CH₃OH on Ir(111) in the presence of preadsorbed EtCp (1.9 ligands/nm²), A = 1.61 nm² | rev-vdW-DF2 (remark: this method missed its lab check on clean surfaces; the clean surface's cell may differ in width; it binds differently on the clean surface) | shift in adsorption energy vs. the clean surface (positive if weaker): 0.13 eV
Ni(CO)₄ on Al/Ni-terminated NiAl(110) with 4.3 preadsorbed C₂H₅ per nm², A = 0.94 nm² | RPBE//rev-vdW-DF2 (remark: the same calculation in rev-vdW-DF2 missed its lab check on clean surfaces; it binds differently on the clean surface) | shift in adsorption energy vs. the clean surface (positive if weaker): 0.05 eV
MoCl₅ on the (110) surface of molybdenum precovered with 6.2 oxygen atoms per nm², A = 1.12 nm² | r²SCAN+rVV10//rev-vdW-DF2 (remark: the same calculation in rev-vdW-DF2 missed its lab check on clean surfaces; the layer rearranges into a higher form than its reference, and a lower one may exist; it may split as it lands; an adsorbed state may be short-lived) | shift in adsorption energy vs. the clean surface (positive if weaker): 1.10 eV
HF adsorbed on Ru(0001) precovered with 3.9 CO per nm², 1.02 nm² cell | rev-vdW-DF2 (remark: this method missed its lab check on clean surfaces; it binds differently on the clean surface) | shift in adsorption energy vs. the clean surface (positive if weaker): -0.22 eV
atomic H adsorbed on Rh(111) precovered with 1.9 (Cp) per nm², 1.57 nm² cell | RPBE//rev-vdW-DF2 (remark: the same calculation in rev-vdW-DF2 missed its lab check on clean surfaces; the clean surface's cell may differ in width) | shift in adsorption energy vs. the clean surface (positive if weaker): 0.03 eV